At the vdW-DF level, rutile VO₂ (strained +2.25% in shear between [110] and [001]) shows a density of states within about 0.2 eV of the Fermi energy of 0.505 states/eV per atom, a spin polarization near E_F of 98.96 % and a maximum spin magnetic moment on a single atom of 1.024 μ_B.

According to r2SCAN, ordered Ba₀.₅Ca₀.₅O (P4/nmm) has an energy at which optical absorption first reaches 10 per micrometre of 4.577 eV, a R at 589 nm of 11.31 %, a refractive index at 589 nm of 2.013, an absorption index k at 589 nm of 0.000, a refractive index at 193 nm of 2.460 and an absorption index k at 193 nm of 1.004.